Y2MnNiGe4 (Amm2) by r²SCAN -> E_f -0.59 eV atom⁻¹
ScPdCuSi2 (I-4m2) by r²SCAN -> E_f -0.69 eV atom⁻¹
FeSCl₇ (P2₁/c, no. 14) by r²SCAN+U+rVV10 -> E_f -0.61 eV atom⁻¹
CoV₂O₆ (cobalt(II) metavanadate) (Amm2, no. 38) by r²SCAN+U -> E_f -2.04 eV atom⁻¹
Cs₂Ca₂NpO₆ (C2/m, no. 12) by r²SCAN -> E_f -2.84 eV atom⁻¹
Ba2SrCu (Cmcm) by r²SCAN+rVV10 -> E_f 0.05 eV atom⁻¹
Cs₂IrI₂Br₄ (I4/mmm, no. 139) by r²SCAN+rVV10 -> E_f -1.07 eV atom⁻¹
LaPtAl₂Ge (I4mm, no. 107) by r²SCAN -> E_f -1.04 eV atom⁻¹